DFT results

orthorhombic thallium silicide (Tl5Si2) [Imma] by r2SCAN => calculated density 9.37 g/cm³, decomposition energy ΔEd (compound minus competing phases) 38 meV per atom, atomization energy per atom 2.78 eV/atom, electronic DOS g(EF) 0.34 per eV per atom
monoclinic yttrium nickel oxide (Y2Ni2O5) [P21/m] by r2SCAN+U => calculated density 5.60 g/cm³, decomposition energy ΔEd (compound minus competing phases) 72 meV per atom
Sn3O5 [P21/c] by r2SCAN+rVV10 => calculated density 6.58 g/cm³, decomposition energy ΔEd (compound minus competing phases) 11 meV per atom, atomization energy per atom 4.90 eV/atom
luzonite-type InGa3P4 [P-43m] by r2SCAN => calculated density 4.31 g/cm³, decomposition energy ΔEd (compound minus competing phases) 25 meV per atom, atomization energy per atom 3.52 eV/atom